HSE06 run on near-interface Ga dangling bond (three N neighbours) with an extra F, Si3N4 on polar-face GaN, 0.6 Å into the GaN from interface 1, the Ga face, (0001), of GaN against Si3N4 (remark: one site in one model; the site was built around H, so may be tight; a lower structure may be missing; the passivant also bonds to other atoms; not checked against measurements) finished: E_pass (vs. F2 molecules, EF at GaN midgap, exothermic if negative) = -4.30 eV, ΔEr of passivation by HF releasing 1/2 H2 (ΔEr < 0 exothermic), EF = midgap of GaN = -1.40 eV
HISS run on O vacancy with 2 F atoms added near the interface between amorphous HfO2 and monolayer MoS2, 1.1 Å into the amorphous HfO2 from interface 1 (remark: one site in one model; the defect moves or rebonds away from this site; a lower structure may be missing; not checked against measurements) finished: ΔE_pass vs. F2 molecules, Fermi level at the monolayer MoS2 midgap (exothermic < 0) = -6.16 eV, passivation reaction energy (negative if exothermic) from 2 HF, releasing H2 (Fermi level at mid-gap of monolayer MoS2) = -0.08 eV
HSE06+D3(BJ) run on (V_O + F) complex near the interface of an amorphous Al2O3 layer on SnO(001), 2.7 Å into the SnO from interface 1 (remark: one site in one model; includes a wider rearrangement of the stack; a lower state of another sort isn't counted; not checked against measurements) finished: E_pass (vs. F2 molecules, EF at SnO midgap, exothermic if negative) = -2.78 eV, ΔEr of passivation by HF releasing 1/2 H2 (ΔEr < 0 exothermic), EF = midgap of SnO = 0.12 eV